Within HSE12s, Sc4PdNi2Cu [R-3m] (+3% shear strain between [0001] and [1-100]) is found to have a calculated band gap of 0.00 eV.
GeP₂Sr [I4̄2d] was studied in SCAN0, where its calculated band gap equals 2.12 eV.
GeK₄Se₂SnTe₂ [Pm] was studied in HSE, where its calculated band gap equals 1.37 eV.
BeHgSe₃Zn [Imm2] (on the lattice of BeHgZnS3) was studied in HSE, where its calculated band gap equals 2.10 eV.
Cd2Hg3S3Se2 [Imm2] was studied in HSEsol, where its calculated band gap equals 0.68 eV.
Within HSE, SrCaO2 [P4/mmm] is found to have a calculated band gap of 4.89 eV.
Within HSE, Ag₃Hf₂TiZr₆ [Cmmm] (+3% biaxial strain in the (001) plane, other dimensions held) is found to have a calculated band gap of 0.00 eV.
Within HISS, CaCu₄P₂ [R3̄m] (+1% biaxial strain in the (0001) plane) is found to have a calculated band gap of 0.00 eV.
Within r²SCAN, C₂NbSi [R3m] is found to have a calculated band gap of 0.00 eV.
CsF₆Ge₂Rb [Pm] was studied in HSE, where its calculated band gap equals 4.98 eV.
CdNi₄Sc [F4̄3m] (-1% uniaxial strain along [001]) was studied in HSE, where its calculated band gap equals 0.00 eV.
AgSSb [Pmn2₁] was studied in HSE, where its calculated band gap equals 0.00 eV.